Calculations on Y2C electride (spin-paired calculation) with r²SCAN yield a formation energy from the elements of -0.4 eV per atom.